m-hafnium dioxide, complex of calcium substituting for hafnium and nitrogen substituting for oxygen, charge +1, spin 1, on the O site with 3 Hf at a mean 2.08 Å, about C1 symmetry / DFT-HSE06 / net spin magnetization summed over all Ca sites: 0.02 electrons / net spin magnetization summed over all Hf sites: 0.04 electrons / net spin magnetization summed over all N sites: 1.33 electrons / net spin magnetization summed over all O sites: 0.61 electrons
monoclinic ZrO2 in P21/c, Ca on Zr's site, charge -1, spin 1/2, about C1 symmetry / DD-PBE0 on HSE06 geometries (remark: this charge is never the stable one) / net spin magnetization summed over all Ca sites: 0.00 electrons / net spin magnetization summed over all O sites: 1.04 electrons / net spin magnetization summed over all Zr sites: -0.03 electrons